YAgSSe (R-3m) | HSE06 | calculated min. direct gap: 2.533 eV | directional harmonic mean hole mass ⟨1/m_h*⟩⁻¹: 1.009 mₑ
BeMg3STe3 (R3m, No. 160) | HSE06 | ρ: 3.722 g/cm3 | mean nearest-neighbour (NN) spacing: 2.421 Å | a: 8.627 Å | c-axis lattice parameter: 10.32 Å | average distance from the Mg site to its 4 nearest neighbors: 2.705 Å
In2AlNAs2 (P3m1) | HSEsol | min. optical phonon freq. at Γ (imag. as negative): 40.08 cm-1
Sc3ZrSn2 (P-4m2, No. 115) | PET-OMAD-S (machine-learned potential) | elastic stiffness c44: 35.17 GPa | polycrystalline Poisson's ratio ν (Hill average): 0.272 | polycrystalline P-wave velocity: 4.713 km s⁻¹ | v_t (polycrystal): 2.638 km s⁻¹ | elastic Debye temperature θ_D: 308.0 K
Cu2La2Sb2N (I4/mmm, No. 139) | HSE06 (remark: without LO-TO splitting) | highest phonon wavenumber at q = 0 (without LO–TO splitting): 566 cm-1
ZrSnO4 (I-4m2, No. 119), +2.4% biaxial strain in the (001) plane | r²SCAN | strain-induced change in total energy: 12.20 meV per atom | avg. in-plane stress (+ = tension): 5.861 GPa
TaRhAgCu (F-43m, No. 216) | HSE06 (remark: without LO-TO splitting) | highest phonon wavenumber at q = 0 (without LO–TO splitting): 186 cm-1
Na2LaScSeS3 (Pm) | PBEsol | ε(0): 18.0